At the the Bethe-Salpeter equation for an X-ray absorption spectrum (on r²SCAN's bands) level, (SF3)(BF4) in R3 shows a Bethe–Salpeter S 1s photoabsorption cross section at the lowest-energy peak of 1.52 Mb.